DFT results

Compound & Symmetry & Method & Mean electronic relative permittivity & Long-wavelength refractive index (mean over directions) & Birefringence (extraordinary less ordinary index) \\
\hline
RbK2TeH & P4/mmm & PBEsol & 3.984 & 1.996 & 0.009 \\